First-principles data

formula, space group, case, method, result
SnAs (tin arsenide), -, "(110)-oriented slab, about 12 Å thick, with Ge for the outermost Sn", PBEsol, mean distance to the closest neighbouring atom 2.685 Å; out-of-plane distance between the outermost atoms 9.970 Å; d_NN between a substituted site and the rest of the film 2.583 Å
Hf5P8Sc3, R-3m, "Cl substituting for P (next to 4 Hf and 2 Sc), 6.25% Cl", PBEsol, density of states within about 0.4 eV of the Fermi energy 0.360 states/eV per atom